Q: What does r2SCAN+rVV10 give for the reaction H* + H* → H2(g) (recombinative desorption) at two bonded surface atoms (Ga-H and N-H) on otherwise clean GaAs(110) (1.35 nm² cell)?
A: The H-H distance at the transition state (a bond that the reaction forms) is 0.96 Å, the Ga-H distance at the transition state (a bond that the reaction breaks) is 1.84 Å, the N-H distance at the transition state (a bond that the reaction breaks) is 1.45 Å and the lower bound on the transition state's imaginary frequency is 1292 cm-1.

Task: estimate the PBEsol result for the band of the umbrella of CH3 bonded to C (mixed with the wag of CH2 bonded to C and O; 2 modes per cell) at the reacting site after the step O-H* + SiMe3(OEt) → O-SiMe2(OEt)* + CH4 on amorphous SiO2 surface model (OH coverage = 4.1 nm⁻²) (1.5 nm² supercell) (remark: not checked against measurements; one small patch, and a learned potential made the glass; the product may have lower forms).
Answer: infrared intensity (per cell, field normal to the surface) 1.7 km/mol

Q: What does HSE06 on r2SCAN geometries give for a Ga atom (bonded to 4 O; 3.74 Å from the defect) at an O vacancy holding one H (charge +1; as H on metal; the missing O was bonded to 2 Ga and 1 Zn; nearest metals Ga at 1.9 Å, Ga at 1.9 Å, Zn at 2.3 Å, Zn at 3.6 Å and Zn at 3.7 Å) in non-crystalline In–Ga–Zn oxide with [In]:[Ga]:[Zn] = 1:4:1 (remark: such values missed their lab check; a learned potential made the glass)?
A: The quadrupole coupling C_Q of ⁷¹Ga is 22.8 MHz.

Q: What does rev-vdW-DF2 give for an ordered monolayer of the amine C8H19N (R-NH2 → RNH2*, R = octyl) on bare Pd(111) (4.36 molecules per nm², 2 per cell) (remark: not checked against measurements; r2SCAN+rVV10's magnetism here may be an artefact)?
A: The reaction energy per molecule (from the uncoated surface and the gas, negative if favourable) is -1.48 eV, the reaction energy per area (from the uncoated surface and the gas, negative if favourable) is -6.5 eV/nm² and the work function of the uncoated surface is 5.56 eV.

Task: estimate the r2SCAN result for Ir (fcc) sigma-7 (321)[-111] symmetric tilt grain boundary with Ag solute (solute at the Ir site with the most free volume, 1 atom per 0.83 nm²) (remark: this method missed its lab check).
Answer: segregation energy from a substitutional site in bulk Ir (negative if bound) -0.29 eV

Task: estimate the DD-PBE0 on HSE06 geometries result for a phosphorus–germanium defect pair (P_Si–Ge_Si) in β-silicon nitride (charge 0, spin 1/2, about C1 symmetry, nucleus: Si with 4 N at 1.66 to 1.74 Å, 2.99 Å from the atom with the most spin) (remark: this charge is never the stable one).
Answer: net spin on the atom (in its Voronoi cell) 0.027 electrons

Q: What does RPBE//rev-vdW-DF2 give for the reaction (MeCp)* → cyclo[C(CH3)CHCCHCH]* + H* on Al-terminated D023-ZrAl3(110)?
A: The activation barrier from the adsorbed reactant is 1.37 eV.

Q: What does LC-ωPBE-D3(BJ)/SMD//B3LYP-D4 give for the aqueous cleavage of the Sn-O bond of Sn(CH3)(OH)2-OSn(OH)2CH3 (a cluster model of a tin-oxo resist) by oxalic acid (plus 3 explicit H2O, etchant conc. 1 M, route beginning with attachment of the incoming group to the metal) (remark: this method missed its lab check; the change with temperature is unreliable; the metal has fewer neighbors than in many solids, so may react far more easily than its film; the metal may hold too few waters; ωB97M-V's barriers on metals are below measured ones; forms with a further bridge, which can be much lower, were left out)?
A: The log10 of the Eyring rate per bond in s⁻¹ (80 °C, 1 mol/L of etchant) is 8.0.

Q: What does HSE06 ΔSCF on r2SCAN+rVV10 geometries give for a Ru atom (bonded to 10 C) of intact adsorbed Ru(EtCp)2 on F-terminated monoclinic HfO2(001) (7.6 bridging F/nm²) (adsorbate coverage of 0.95 per nm²) (remark: not checked against measurements; one of several forms of this termination; the surface is metastable, as it has a lower form; less sure for a transition metal in a compound)?
A: The core-level Ru 3d5/2 binding-energy shift (relative to Ru bonded to 10 C in gaseous Ru(EtCp)2) is 0.07 eV.

Task: estimate the ωB97X-D3(BJ) result for the transition state of the gas-phase oxidative addition Rh(Me-amd)(CO)2 + CH4 → RhH(Me-amd)(CH3)(CO)2 (singlet path; Me-amd: N,N'-dimethylacetamidinate).
Answer: magnitude of the imaginary frequency 995 cm-1 and total Hirshfeld charge on the first reactant's atoms 0.07 e

Task: estimate the PBE0-D3(BJ)/SMD//B3LYP-D4 result for F⁻ attack, with NH4⁺, on the Si-Si bond of SiHF-Si in water, at an edge site of a ten-atom Si cluster capped with H that models a Si(100) surface (with 3 extra water molecules treated explicitly, 1 mol L⁻¹ preassembled etchant, via an associative pathway) (remark: this method missed its lab check; no saddle was found, so a constrained structure stands in for it; in ωB97M-V/SMD it lies below a neighboring minimum, so is no barrier from that side).
Answer: Gibbs energy of the second transition state relative to the separated reactants (Si-Si breaks, 25 °C) 57.4 kJ/mol

Task: estimate the HSE06 result for a hydrogen–lanthanum defect pair (H_i–La_Hf) in zircon-type hafnium silicate (charge +1, spin 1/2, about C1 symmetry, nucleus: La with 8 O at 2.24 to 2.50 Å and 1 H at 2.64 Å, part of the defect, 4.79 Å from the atom with the most spin) (remark: the defect's images may have set the spin's place; the isotropic part lacks core polarization).
Answer: principal ¹³⁹La hyperfine value (smallest in size) 7.17 MHz, principal ¹³⁹La hyperfine value (middle in size) 7.25 MHz and principal ¹³⁹La hyperfine value (largest in size) 29.7 MHz

Task: estimate the PBEsol ΔSCF on r2SCAN geometries result for a vacancy–silicon defect pair (Vac_N–Si_B) in hexagonal boron nitride (at the measured lattice, charge -2, atom: Si with 2 N at 1.93 to 1.96 Å and 3 B at 1.94 to 2.29 Å, part of the defect) (remark: such values missed their lab check; the frozen core may make Si's shifts 10 to 20% too large).
Answer: core-level Si 2p binding-energy shift (relative to Si on B's site at charge +1) -6.03 eV

Task: estimate the RPBE//r2SCAN+rVV10 result for a neutral Si atom on C's site in clean diamond(001)-2×1 (1.01 nm² cell) (remark: r2SCAN+rVV10 missed its lab check; a structure isn't fully relaxed; its electronic state is in doubt).
Answer: segregation energy from the ninth atomic layer to the fourth atomic layer (under a dimer row) (negative if favourable) 1.37 eV

Task: estimate the rev-vdW-DF2 result for an ordered monolayer of the phosphonic acid C18H39O3P (R-PO(OH)2 → RPO3H* + ½ H2, R = octadecyl) on bare θ-TaN(0001), ending in Ta (remark: this kind of calculation missed its lab check; at one density or more, a head's P has sunk onto the metal, so it's no plain phosphonate; at one density or more, a packing that reacted further is lower, so the layer may not last; at one density or more, a proton has passed between the heads, so the equation gives their average form).
Answer: packing density with the lowest energy per molecule (out of 3.36, 3.84 and 4.48) 3.84 molecules/nm²

Task: estimate the ωB97X-D3(BJ) result for the gas-phase protolysis SiCl2(CH3)2 + HCl → SiCl3CH3 + CH4.
Answer: reaction entropy at 298 K and 1 bar -9.8 J/(mol K) and zero-point contribution to the reaction enthalpy 7.3 kJ/mol

Task: estimate the DD-PBE0 on HSE06 geometries result for Ga on Zr's site in monoclinic ZrO2 (P21/c) (charge +2, spin 3/2, about C1 symmetry, nucleus: O with 1 Ga at 1.92 Å and 3 Zr at 2.22 to 2.47 Å, 3.25 Å from the atom with the most spin) (remark: a lower, rearranged state exists).
Answer: isotropic ¹⁷O hyperfine coupling a -2.71 MHz, axial ¹⁷O hyperfine coupling b (A∥ = a + 2b) -3.03 MHz, quadrupole coupling eQVzz/h of ¹⁷O -2.79 MHz and net spin on the atom (in its Voronoi cell) 0.052 electrons

Task: estimate the r2SCAN+rVV10 result for an Al monomer on Nb(110).
Answer: distance to the nearest Nb atom (at the easiest hop's saddle) 2.62 Å, height above the clean surface's outermost atom (at the easiest hop's saddle) 2.01 Å, Bader charge (at the easiest hop's saddle) -0.01 e and magnitude of its Hirshfeld spin moment (at the easiest hop's saddle) 0.00 μB

Task: estimate the RPBE result for Mg-segregated W(001)/TiN(001) coincidence interface (1 solute per 0.80 nm², 8:9 surface unit cell match, twist angle 45°, TiN strain -0.2% and -0.2%) (remark: the same calculation in r2SCAN missed its lab check; an idealized interface, with no sites tried inside the TiN).
Answer: Rice-Wang change in the work of separation per solute atom (negative if embrittling) (solute on the TiN fracture surface) 1.22 eV

Task: estimate the r2SCAN+rVV10 result for a shorted capacitor of polar (Pca21) Hf0.5Zr0.5O2 (001) between Mo(110) electrodes (8 cation planes thick, ordered alloy, bcc Mo strained to fit the film, abrupt single-domain model, polarization counted from cubic fluorite, polarized from bottom to top, with one added O atom between cation planes 7 and 8 from the bottom, one per 79 Å², neutral cell) (remark: not checked against measurements; the defect may be spread over several sites).
Answer: formation energy of the added O (relative to O2 at 0 K, uncorrected) -3.21 eV, number of electrons that the defect gives the bottom electrode's own atoms (Bader) -0.06, number of electrons that the defect gives the top electrode's own atoms (Bader) -0.47 and Bader charge of the added O -1.31 e

Task: estimate the r2SCAN result for Re on C's site in C (Fd-3m) (net spin 1 μB at charge 0 and 0 μB at charge -1) (remark: such energies were too low in their lab check).
Answer: vertical emission energy if radiative (electron capture at charge 0) 1.66 eV, vertical photoionization energy (electron release from charge -1) 1.73 eV, vertical emission energy if radiative (hole capture at charge -1) 2.63 eV and vertical photoionization energy (hole release from charge 0) 2.70 eV

Task: estimate the HSE06 on r2SCAN geometries result for a Ga atom (bonded to 4 O at 1.83 to 1.87 Å) (the lower in coupling of 2 such) in Ga-Zn-O in the amorphous phase (Ga:Zn at. ratio 2:1) (pristine, quenched model 3) (remark: such values missed their lab check; a learned potential made the glass).
Answer: quadrupole coupling C_Q of ⁷¹Ga -16.8 MHz

Task: estimate the RPBE on r2SCAN geometries result for interstitial tin in dimolybdenum carbide (Pbcn, No. 60) (remark: not checked against measurements).
Answer: solution energy (against bulk Sn) 7.55 eV

Q: What does PBEsol on r2SCAN geometries give for an extra Sn atom in amorphous Ta50Si20N30 (relaxed from the largest voids, mean over sites) (remark: the same calculation in r2SCAN missed its lab check; a learned potential made the glass; an estimate, as the glass settled further at some sites; single hops understate the barrier to diffusion)?
A: The solution energy at the easiest hop's saddle (against bulk Sn) is 3.57 eV.